reaction Ir(hfac)(CO)2(g) + 4 CH3CH(CH3)OH(g) → Ir(s) + 4 CH3C(CH3)O(g) + 3/2 C2H2(g) + 4 CO(g) + 6 HF(g), hfac: hexafluoroacetylacetonate by CCSD(T) with measured sublimation enthalpies -> change in enthalpy on reaction, ΔH, at 298 K 4.00 eV
HfB2 (space group P6/mmm), interstitial Cl, most stable site, Cl taken from HCl with release of H2 by PBEsol on rescaled r²SCAN geometries (remark: not checked against measurements) -> E_sol (no ZPE) 12.80 eV, solution energy including r2SCAN zero-point energy 12.85 eV
adsorbate-free Pd(111), Mo atom (bonded to 2 O and 2 Cl, and to Pd of the surface) of intact adsorbed MoO2Cl2, adsorbate coverage of 0.95 per nm² by r²SCAN+rVV10 (remark: at best metastable, as a reacted form is lower) -> shortest Mo-O bond distance 1.69 Å, longest Mo–O bond 1.73 Å, shortest Mo-Cl bond distance 2.43 Å, longest Mo–Cl bond 2.46 Å, length of the Mo-Pd bond to the substrate 2.52 Å, vertical position with respect to the top non-H surface atom prior to adsorption 2.4 Å
Ti2CN (space group I41/amd), vacancy-mediated Ca diffusion, ordered-alloy cell, substitutional defect at Ti as a complex with a Ti monovacancy by PBEsol on r²SCAN geometries (remark: the same calculation in r2SCAN missed its lab check; diffusion in real samples may be far faster) -> activation energy for diffusion including the vacancy formation energy relative to bulk titanium 10.52 eV
(101)-oriented α-cristobalite SiO2 with a single-silanol surface concentration of 4.9 × 10¹⁴ cm⁻², O atom (in C6H15O6Si; bonded to H and O; accepting an H bond from O, donating an H bond to O) of the adsorbed product of the step O-Si(OEt)3* + O3 → O-Si(OEt)2(OCHMe-OOOH)* (earlier: Si(OEt)4 binds at O-H and loses OEt as EtOH), adsorbate coverage of 0.61 per nm² by HSE06 ΔSCF on r²SCAN+rVV10 geometries (remark: its lab check passed, but had no case like this; the product may have lower forms; less sure, as electrons probably drifted into a level that the hole pulls down) -> BE(O 1s) relative to E_vac of the surface prior to adsorption (single-line experimental calibration) 540.27 eV, O 1s core-level shift with respect to the substrate line 2.31 eV
zinc-blende GaAs (space group F-43m), Fe interstitial, total magnetization (μB): 4 for q = +2, 3 for q = +1, metastable minimum for q = +2 by HISS (remark: such values missed their lab check) -> full width at half maximum of the emission band at 0 K for electron capture at charge +2 0.12 eV
hydrogenated amorphous silicon carbide (a-SiC:H, 42 at.% H, Si40C44H60 cell), reaction Si-C + HBr → Si-Br + H-C of one molecule with one Si-C bond, at one 1.89 Å Si–C bond chosen for a low-energy product, with the attacked Si bonded to 4 C and the leaving C bonded to 1 H and 3 Si at 84°, 113° and 116° to the bond by PBE0-D3(BJ) on r²SCAN+rVV10 geometries (remark: the glass is a bond-switching model) -> computed Γ-point band gap of the cell before the molecule is introduced 4.57 eV, computed band gap Eg of the simulation cell (Γ point, pre-reactive complex) 4.55 eV, computed transition-state band gap at Γ 4.51 eV, computed supercell band gap at Γ in the product state 4.62 eV
reaction Rh(EtCp)* + H* → Rh* + EtCpH* on Rh(100), EtCpH: 1-ethylcyclopentadiene by optB88-vdW//rev-vdW-DF2 (remark: this method puts whole depositions too far uphill) -> surface reaction energy ΔE, each adsorbate in its own cell 0.49 eV
ordered Hf0.5Zr0.5O2 (space group Pc), defect pair of substitutional F on the O site and substitutional Ti on the Hf site, polar orthorhombic phase, Hf and Zr in alternate (001) planes, charge -1, spin 1, on the O site with 2 Hf and 1 Zr at a mean 2.11 Å, about C1 symmetry, nucleus: Ti with 6 O at 2.16 to 2.40 Å and 1 F at 2.19 Å, part of the defect and with the most spin by r²SCAN on HSE06 geometries (remark: transition-metal guests' couplings missed their lab check; much of the isotropic part may be the PAW potential's error; the orbital term is left out, and may be large; in a test radical the isotropic part was over 25% off the all-electron value) -> ⁴⁷Ti isotropic hyperfine coupling constant 21.1 MHz
hexagonal La2O3, defect pair of substitutional Hf on the La site and substitutional N on the O site, charge 0, on the O site with 4 La at 2.37 to 2.45 Å, atom: O with 1 Hf at 2.02 Å and 3 La at 2.47 to 2.65 Å, 2.0 Å from the defect by PBEsol ΔSCF on r²SCAN geometries (remark: such values missed their lab check) -> O 1s binding energy shift with respect to the corresponding site in the pristine bulk 0.47 eV, O 1s binding energy minus its site-averaged value in the defect-free lattice 0.60 eV
monoclinic Ga2O3, substitutional Mo on the Ga site, 6-coordinate Ga site, mean Ga–O bond length 2.00 Å, spin-only moments 0 μB (charge +3) and 1 μB (charge +2), charge +3 in a higher-lying local minimum by DD-r²SCAN (remark: the host also self-traps holes; such barriers missed their lab check, and real ones can be far lower) -> Eb,p (classical, CC diagram, q = +2 before capture) 0.06 eV, Marcus barrier for valence-band hole capture by the +2 charge state 0.04 eV
interstitial H in the SiO2/Si(111) interface region, within amorphous SiO2, 5.2 Å off interface 1, attached to 1 H in charge state q = +1, to 1 H in charge state q = -1 by TASK (remark: one site in one model; one charge is only metastable; its rebonding leaves an atom further out short of a bond; the defect moves or rebonds away from this site; the same calculation in HSE06 missed its lab check) -> Fermi energy relative to the Si VBM at which charge states +1 and 0 are equally stable -0.01 eV